{"formula": "Fe4Pt", "sg": "I4/m", "case": "(110) surface, 13.8 Å film", "xc": "DFT-r2SCAN", "mean distance to the nearest neighbour [Å]": 2.481, "distance between the film's outermost nuclei [Å]": 13.03, "shortest distance between two atoms [Å]": 2.402}
{"formula": "tetragonal LaRuIrB₂", "sg": "I-4m2, tetragonal", "case": "(100) slab, 3.9 Å film", "xc": "DFT-r2SCAN", "mean distance to the nearest neighbour [Å]": 2.183, "distance between the film's outermost nuclei [Å]": 2.267, "shortest distance between two atoms [Å]": 2.006}
{"formula": "tetragonal MgHfZrZn", "sg": "P4mm, tetragonal", "case": "(110) slab, 10.9 Å film", "xc": "DFT-r2SCAN", "mean distance to the nearest neighbour [Å]": 2.871, "distance between the film's outermost nuclei [Å]": 8.911, "shortest distance between two atoms [Å]": 2.767}
{"formula": "Sn2SiGe2", "sg": "C2/m", "case": "(010) surface, 3.8 Å film", "xc": "DFT-r2SCAN", "mean distance to the nearest neighbour [Å]": 2.580, "distance between the film's outermost nuclei [Å]": 1.938, "shortest distance between two atoms [Å]": 2.461}
{"formula": "tetragonal RhPdZnAl", "sg": "P4mm, tetragonal", "case": "(110) slab, 8.5 Å film", "xc": "DFT-r2SCAN", "mean distance to the nearest neighbour [Å]": 2.537, "distance between the film's outermost nuclei [Å]": 6.559, "shortest distance between two atoms [Å]": 2.465}
{"formula": "alpha-PbO2-type titanium(IV) oxide", "case": "(110) slab, 3.5 Å film", "xc": "DFT-HSE06", "mean distance to the nearest neighbour [Å]": 1.776, "distance between the film's outermost nuclei [Å]": 2.451, "shortest distance between two atoms [Å]": 1.721}
{"formula": "Hf5Ru4In", "sg": "P4/mmm", "case": "(110) surface, 6.7 Å film", "xc": "DFT-r2SCAN", "mean distance to the nearest neighbour [Å]": 2.763, "distance between the film's outermost nuclei [Å]": 4.804, "shortest distance between two atoms [Å]": 2.630}
{"formula": "monoclinic Sr₂Sc₂O₅", "sg": "C2/m, monoclinic", "case": "(010) slab, 8.2 Å film", "xc": "DFT-HSE06", "mean distance to the nearest neighbour [Å]": 2.075, "distance between the film's outermost nuclei [Å]": 6.178, "shortest distance between two atoms [Å]": 1.900}
{"formula": "monoclinic HfTaS₂Se₂", "sg": "C2/m, monoclinic", "case": "sheet, 4 layers", "xc": "r2SCAN+D3(BJ)", "mean distance to the nearest neighbour [Å]": 2.530, "height between the outermost atoms [Å]": 21.79, "mean spacing of the layers [Å]": 6.157}
{"formula": "RhGe", "sg": "Pnma", "case": "(001) surface, 6.5 Å film", "xc": "DFT-r2SCAN", "mean distance to the nearest neighbour [Å]": 2.436, "distance between the film's outermost nuclei [Å]": 5.380, "shortest distance between two atoms [Å]": 2.431}
{"formula": "ScAuSnS2Se", "sg": "Cmcm", "case": "(010) surface, 14.0 Å film", "xc": "DFT-HSE06", "mean distance to the nearest neighbour [Å]": 2.497, "distance between the film's outermost nuclei [Å]": 12.51, "shortest distance between two atoms [Å]": 2.322}
{"formula": "tetragonal CaGa₃Al", "sg": "I4mm, tetragonal", "case": "(100) slab, 10.8 Å film", "xc": "DFT-r2SCAN", "mean distance to the nearest neighbour [Å]": 2.708, "distance between the film's outermost nuclei [Å]": 8.972, "shortest distance between two atoms [Å]": 2.484}
{"formula": "2H-tungsten(IV) telluride", "sg": "P6₃/mmc, hexagonal", "case": "sheet, 2 layers", "xc": "r2SCAN+rVV10", "mean distance to the nearest neighbour [Å]": 2.726, "height between the outermost atoms [Å]": 10.73, "mean spacing of the layers [Å]": 7.133}
{"formula": "monoclinic Fe₂Pd₈Al", "sg": "C2/m, monoclinic", "case": "(001) slab, 11.6 Å film", "xc": "DFT-PBEsol", "mean distance to the nearest neighbour [Å]": 2.584, "distance between the film's outermost nuclei [Å]": 10.82, "shortest distance between two atoms [Å]": 2.467}
{"formula": "tetragonal Y₃Te₂Se", "sg": "I4/mmm, tetragonal", "case": "(100) slab, 8.4 Å film", "xc": "DFT-r2SCAN", "mean distance to the nearest neighbour [Å]": 2.913, "distance between the film's outermost nuclei [Å]": 6.944, "shortest distance between two atoms [Å]": 2.778}
{"formula": "trigonal Sc₃Pt₂", "sg": "P-3m1, trigonal", "case": "(10-10) slab, 15.7 Å film", "xc": "DFT-r2SCAN", "mean distance to the nearest neighbour [Å]": 2.705, "distance between the film's outermost nuclei [Å]": 14.26, "shortest distance between two atoms [Å]": 2.630}
{"formula": "TlFeS2", "sg": "C2/m", "case": "(100) surface, 5.0 Å film", "xc": "DFT-r2SCAN", "mean distance to the nearest neighbour [Å]": 2.392, "distance between the film's outermost nuclei [Å]": 3.600, "shortest distance between two atoms [Å]": 2.203}
{"formula": "tetragonal Ti₄VN₄", "sg": "I4/m, tetragonal", "case": "(001) slab, 4.2 Å film", "xc": "DFT-r2SCAN", "mean distance to the nearest neighbour [Å]": 2.018, "distance between the film's outermost nuclei [Å]": 2.310, "shortest distance between two atoms [Å]": 2.008}
{"formula": "CaYS2", "sg": "P63/mmc", "case": "(11-20) surface, 5.8 Å film", "xc": "DFT-r2SCAN", "mean distance to the nearest neighbour [Å]": 2.687, "distance between the film's outermost nuclei [Å]": 3.929, "shortest distance between two atoms [Å]": 2.646}
{"formula": "monoclinic Sc₆SeS₅", "sg": "C2/m, monoclinic", "case": "(010) slab, 5.5 Å film", "xc": "DFT-r2SCAN", "mean distance to the nearest neighbour [Å]": 2.521, "distance between the film's outermost nuclei [Å]": 3.788, "shortest distance between two atoms [Å]": 2.414}
{"formula": "orthorhombic Ir₃Zn", "sg": "Imm2, orthorhombic", "case": "(100) slab, 4.1 Å film", "xc": "DFT-PBEsol", "mean distance to the nearest neighbour [Å]": 2.484, "distance between the film's outermost nuclei [Å]": 2.789, "shortest distance between two atoms [Å]": 2.439}
{"formula": "BaIrIn2", "sg": "R3m", "case": "(11-20) surface, 4.7 Å film", "xc": "DFT-r2SCAN", "mean distance to the nearest neighbour [Å]": 2.783, "distance between the film's outermost nuclei [Å]": 3.289, "shortest distance between two atoms [Å]": 2.635}
{"formula": "tetragonal TaGa₂Al", "sg": "I4/mmm, tetragonal", "case": "(100) slab, 3.8 Å film", "xc": "DFT-r2SCAN", "mean distance to the nearest neighbour [Å]": 2.671, "distance between the film's outermost nuclei [Å]": 2.001, "shortest distance between two atoms [Å]": 2.638}
{"formula": "monoclinic Sn₃S₄Se₂", "sg": "C2/m, monoclinic", "case": "sheet, 1 layer", "xc": "r2SCAN+D3(BJ)", "mean distance to the nearest neighbour [Å]": 2.595, "height between the outermost atoms [Å]": 3.249, "lattice constant a [Å]": 3.715, "lattice constant b [Å]": 19.25}
{"formula": "CaI2", "sg": "R-3m", "case": "sheet, 4 layers", "xc": "HSE06+D3", "mean distance to the nearest neighbour [Å]": 3.145, "height between the outermost atoms [Å]": 25.21, "mean spacing of the layers [Å]": 7.229}
{"formula": "tetragonal Y₅SnS₄", "sg": "I4/m, tetragonal", "case": "(100) slab, 13.3 Å film", "xc": "DFT-r2SCAN", "mean distance to the nearest neighbour [Å]": 2.733, "distance between the film's outermost nuclei [Å]": 12.47, "shortest distance between two atoms [Å]": 2.617}
{"formula": "cubic MgZrIrAl", "sg": "F-43m, cubic", "case": "(110) slab, 11.3 Å film", "xc": "DFT-r2SCAN", "mean distance to the nearest neighbour [Å]": 2.663, "distance between the film's outermost nuclei [Å]": 11.15, "shortest distance between two atoms [Å]": 2.555}
{"formula": "cubic LiCu₂Si", "sg": "Fm-3m, cubic", "case": "(110) slab, 4.0 Å film", "xc": "DFT-r2SCAN", "mean distance to the nearest neighbour [Å]": 2.418, "distance between the film's outermost nuclei [Å]": 3.223, "shortest distance between two atoms [Å]": 2.342}
{"formula": "SrMg2O3", "sg": "Immm", "case": "(010) surface, 8.3 Å film", "xc": "DFT-HSE06", "mean distance to the nearest neighbour [Å]": 2.087, "distance between the film's outermost nuclei [Å]": 6.350, "shortest distance between two atoms [Å]": 1.963}
{"formula": "orthorhombic Pd₄Ni₂Ge₂Si", "sg": "Amm2, orthorhombic", "case": "(010) slab, 21.7 Å film", "xc": "DFT-r2SCAN", "mean distance to the nearest neighbour [Å]": 2.403, "distance between the film's outermost nuclei [Å]": 20.38, "shortest distance between two atoms [Å]": 2.283}
{"formula": "cubic Nb₂WMo", "sg": "Fm-3m, cubic", "case": "(110) slab, 4.5 Å film", "xc": "DFT-r2SCAN", "mean distance to the nearest neighbour [Å]": 2.653, "distance between the film's outermost nuclei [Å]": 2.201, "shortest distance between two atoms [Å]": 2.652}
{"formula": "Ti4GaC2As", "sg": "P-6m2", "case": "(11-20) surface, 4.6 Å film", "xc": "DFT-r2SCAN", "mean distance to the nearest neighbour [Å]": 2.178, "distance between the film's outermost nuclei [Å]": 3.926, "shortest distance between two atoms [Å]": 1.995}